{"formula": "Zr5Si3 on Ge(001)", "xc": "r2SCAN with HSE06 band edges", "φ_Bn [eV]": 0.539, "φ_Bp [eV]": 0.114}
{"formula": "cubic ErNiSb (110) deposited on cubic strontium titanate (110)", "xc": "r2SCAN+rVV10", "interface separation energy [J m-2]": 1.74, "minimum interfacial distance [angstrom]": 1.99, "interfacial dipole [eV]": -0.0501}
{"formula": "amorphous Ca2Sc2O5 on top of 4H-SiC", "xc": "dielectric-dependent PBE0", "remark": "a learned potential made the glass", "calculated electronic band gap of the insulating layer [eV]": 5.65}
{"formula": "Sb(0001) on ZrO2(111) (baddeleyite structure)", "xc": "r2SCAN+rVV10", "interface distance d_int [angstrom]": 2.56}
{"formula": "GeBi2Te4/CdPSe3 van der Waals heterostructure", "xc": "HSE06 with r2SCAN's spin-orbit shift", "calculated E_g(CdPSe3) [eV]": 2.37}
{"formula": "amorphous Hf0.8Sm0.2O1.9 on top of gallium nitride", "xc": "r2SCAN with hybrid band edges", "remark": "a learned potential made the glass; 4f levels left out", "valence band offset (barrier for holes) [eV]": 1.26}
{"formula": "R-3m RbTbSe2(10-14) on Pnma PbBr2(101)", "xc": "r2SCAN+rVV10 with HSE06 band edges", "remark": "4f levels left out", "valence band offset of RbTbSe2 with respect to PbBr2 [eV]": 1.48, "conduction band offset of RbTbSe2 with respect to PbBr2 [eV]": 0.509}
{"formula": "Pm-3m Sr3BiN(110) on Pbcn CaNb2O6(010)", "xc": "r2SCAN+rVV10", "interface separation energy [J m-2]": 0.792, "minimum interfacial distance [angstrom]": 2.44, "interfacial dipole [eV]": -1.86}
{"formula": "cubic LaZn (110) deposited on cubic gallium phosphide (110)", "xc": "r2SCAN+rVV10", "remark": "this method failed a lab check: work of separation", "interface separation energy [J m-2]": 2.15}
{"formula": "niobium disilicide/Ga2AsP (110) Schottky junction", "xc": "r2SCAN with HSE06 band edges", "remark": "this method failed a lab check: a barrier's change between two contacts on one III–V crystal; this method failed a lab check: a barrier's change between two nitrides or other such compounds on Si or Ge", "φ_Bn [eV]": 0.922, "φ_Bp [eV]": 0.885}
{"formula": "I4/m Ti4O5(001) on Pm-3m ZrRu(100)", "xc": "r2SCAN+rVV10", "interface separation energy [J m-2]": 3.18, "minimum interfacial distance [angstrom]": 2.12, "work function of Ti4O5 minus that of ZrRu [eV]": -2.00}
{"formula": "trigonal hafnium disulfide (0001) deposited on orthorhombic disilicon dinitride oxide (110)", "xc": "r2SCAN+rVV10 with HSE06 band edges", "valence band offset of HfS2 with respect to Si2N2O [eV]": 0.0932, "conduction band offset of HfS2 with respect to Si2N2O [eV]": -4.71}